DFT results

the SiH/BiBrTe vdW heterojunction was studied in HSE06 with r²SCAN's spin-orbit shift, where its computed band gap Eg of the bottom layer equals 1.41 eV and its computed band gap Eg of the top layer equals 2.91 eV.
Within r²SCAN+rVV10 with HSE06 band edges, Pnma YAlO3(001) on Fd-3m La2Hf2O7(110) is found to have a valence band offset (film relative to the substrate) of -0.201 eV and a conduction band offset (film relative to the substrate) of 1.25 eV.
Within r²SCAN+rVV10, Zn₂GaTaN₄ (space group Pmn2₁, no. 31) (partner: Ag(001), face: (2 1 0)) is found to have a r2SCAN+rVV10 work of adhesion Wad with Ag(001) of 1.75 J/m^2, a r2SCAN+rVV10 wetting ratio with Ag(001) of 0.68 and an Ag(001) interface energy σ_int from r2SCAN+rVV10 of 1.60 J/m^2.
Within r²SCAN+rVV10, Fd-3m C(110) on F-43m BN(100), fit 2 is found to have a shortest nearest-neighbour distance across the interface of 1.41 Å.
Pt(111) grown on LuN(100) was studied in r²SCAN+rVV10 (remark: this method failed a lab check: work of separation), where its ideal work of separation equals 2.53 J/m^2.
Within r2SCAN, Sc₆In₂O (space group Fm-3m, no. 225) is found to have a net spin moment of 0.42 Bohr magnetons per atom.
Within r²SCAN+rVV10, cubic ZnS(110) grown on SrTiO₃(100), coincidence cell 3 is found to have an ideal work of separation of 0.600 J/m^2, a shortest nearest-neighbour distance across the interface of 2.05 Å and an interfacial dipole energy of 1.35 eV.
Within r²SCAN+rVV10, Al(100) grown on monoclinic Ga₂O₃(100) (remark: this method failed a lab check: work of separation) is found to have an ideal work of separation of 0.643 J/m^2.